scalar-relativistic r2SCAN gives an isolated neutral Xe–Re atom pair (stationary Re atom bombarded by Xe at the stated lab energy, classical treatment, repulsive wall only, lowest state found) (remark: not checked against measurements) a nuclear stopping cross section (at 171 eV) of 489 eV Å², a nuclear stopping cross section (at 512 eV) of 949 eV Å², a nuclear stopping cross section (at 1705 eV) of 1810 eV Å² and a nuclear stopping cross section (at 5115 eV) of 3040 eV Å².
PBEsol + transition-state theory with r2SCAN vibrations gives Ni_i in cubic nickel disilicide (space group Fm-3m) (remark: the same calculation in r2SCAN missed its lab check on diffusion in compounds; an unusually small prefactor, for which the harmonic approximation is untested) a log10 of the defect's own diffusion coefficient in cm²/s at 300 °C of -16.5.
r2SCAN on r2SCAN+rVV10 geometries predicts that an unsupported (001) nanosheet comprising 6 cationic layers of orthorhombic Pca21-HfO2 (slab at -3% equibiaxial strain, polar axis along [001], coverage of 1 OH⁻ (positive face) and 1 H⁺ (negative face) per 25 Å²) (remark: not checked against measurements; sensitive to the arrangement of H) has a vacuum level at the polarization's positive face minus that at its negative face of -0.60 eV.
rev-vdW-DF2 predicts that a δ-Ni2Si(100) slab with one atom of its terminating Ni plane replaced by Al (axes chosen so that b < a < c) (remark: this method missed its lab check on pure metals) has a segregation energy (from the like site 4.4 Å deep, negative if this site is favored) of -0.95 eV.